Calculations on AgAlCd2Te4 (P1) with DFT (PBEsol) (remark: doubtful: the gap is so narrow that the bands may be inverted) yield an average electron effective mass of 0.06 m0.
With DFT (r2SCAN), we obtain for Ag5Cl2NS4 (Amm2) an average electron effective mass of 0.32 m0.
With vdW-DF-cx, we obtain for ordered ZnSn0.5Ge0.5O3 (R3) ((0001) biaxial strain, ε∥ = +1.6%, ε⊥ = 0) an average electron effective mass of 0.18 m0.
Calculations on W3MoO12 (I4mm) (-1.6% uniaxial strain along [110]) with DFT (PBEsol) (remark: doubtful) yield an average electron effective mass of 0.23 m0.